First-principles data

Crystal  Space group  Case  Theory  Remark  Phonon thermal conductivity in the a direction inside one 100 nm grain [W m-1 K-1]  Lattice thermal conductivity κL of an individual 100 nm crystallite along the b axis [W m-1 K-1]  Lattice thermal conductivity κL of an individual 100 nm crystallite along the c axis [W m-1 K-1]
tetragonal CrMnAsO6  No. 102  600 K  r2SCAN+U  -  11  11  13
rhombohedral Cs2ZrI6O18  No. 148  300 K  r²SCAN  -  0.86  0.86  0.92
tetragonal CrInMgO4  No. 91  300 K  r2SCAN+U  -  10  10  11
MgGa2SnAs4  I-42m  at 600 K  r2SCAN+rVV10  -  4.0  4.0  3.5
monoclinic CuBaS3  No. 4  300 K  r2SCAN+rVV10  metallic, and in good metals electrons carry most of the heat; the lattice part leaves out scattering by electrons, so may be too high  1.5  1.3  0.97
GaPSe4  I-4  at 600 K  r2SCAN+rVV10  -  1.1  1.1  1.6
hexagonal TaRhBa2O6  No. 194  600 K  r²SCAN  -  2.3  2.3  2.1
rhombohedral ScCoCa3O6  No. 167  600 K  r2SCAN+U  -  3.0  3.0  6.3
monoclinic La2NSeF  No. 12  300 K  r²SCAN  -  1.4  4.1  1.9
hexagonal zinc(II) oxide (ZnO)  No. 186  300 K  r²SCAN  -  19  19  17
rhombohedral MgK4Br6  No. 167  300 K  r2SCAN+rVV10  -  0.41  0.41  0.56
α-yttrium sulfide fluoride  No. 129  600 K  r²SCAN  -  2.5  2.5  2.0